Simulation summary

Compound; Symmetry; System; Functional; Result
AuAlTe2; Pna21; temperature: 300, mass of: Au, mass: 108.0; Boltzmann equation in r2SCAN, with Au's mass set to 108; mean relative phonon linewidth at 300 K (BTE, r2SCAN, one element's mass changed) 23.14 %
Be3CoS4; P-43m; temperature: 300, mass of: Co, mass: 65.4; Boltzmann equation in r2SCAN, with Co's mass set to 65.4; "mean relative phonon linewidth at 300 K (BTE, r2SCAN, one element's mass changed) 0.39 %; coherence fraction κ_C/(κ_P + κ_C) at 300 K from r2SCAN BTE calculations with one element's mass modified 0.47 %; four-phonon contribution to the total scattering rate of heat-carrying phonons at 300 K with one element's mass modified (BTE, r2SCAN) 5.3 %; κ-weighted median phonon MFP at 300 K with mass substitution on one element (Boltzmann transport, r2SCAN meta-GGA) 193.5 nm"
CdZnAsI; Pna21; temperature: 300, mass of: Zn, mass: 112.4; Boltzmann equation in r2SCAN+rVV10, with Zn's mass set to 112.4; mean relative phonon linewidth at 300 K (BTE, r2SCAN, one element's mass changed) 8.90 %
chalcopyrite CdSnAs2; I-42d; temperature: 300, mass of: As, mass: 16.0; Boltzmann equation in r2SCAN, with As's mass set to 16; "mean relative phonon linewidth at 300 K (BTE, r2SCAN, one element's mass changed) 0.64 %; coherence fraction κ_C/(κ_P + κ_C) at 300 K from r2SCAN BTE calculations with one element's mass modified 0.86 %; four-phonon contribution to the total scattering rate of heat-carrying phonons at 300 K with one element's mass modified (BTE, r2SCAN) 20.6 %; κ-weighted median phonon MFP at 300 K with mass substitution on one element (Boltzmann transport, r2SCAN meta-GGA) 287.0 nm"